{"compound": "Sr2Zn3O5", "space_group": "Immm, no. 71", "system": "O_i center", "method": "r2SCAN", "volume change on inserting one O atom [Å³]": 5.7, "change in the cell's net magnetic moment due to a single oxygen interstitial [Bohr magnetons]": 0.00}
{"compound": "Zr4Ge3Si5", "space_group": "I-4m2", "system": "(114) surface", "method": "r2SCAN", "surface energy [J m-2]": 1.5}
{"compound": "NiSiO3", "space_group": "R-3", "system": "(0001) surface", "method": "r2SCAN", "E_vac − E_VBM [eV]": 4.9}
{"compound": "BaLa10Ru7Rh3Si8O", "space_group": "Amm2, no. 38", "method": "r2SCAN", "Wulff-shape surface energy Σγ_hkl A_hkl/ΣA_hkl [J m-2]": 0.66, "area fraction of the dominant facet family in the Wulff shape [%]": 62, "degree of flatness of the equilibrium particle shape": 3.49, "particle elongation (Gibbs–Wulff construction)": 1.04, "sphericity Ψ of the equilibrium particle shape": 0.71, "energy of formation of a 5 nm nanocrystal [eV/atom]": -0.797}